r²SCAN predicts that intermetallic Fe$_{3}$Pd$_{13}$ (space group #38) has a net moment of 0.90 μB/atom.
HSE predicts that NiAsO3 (space group P-31m) has a calculated band gap of 3.45 eV.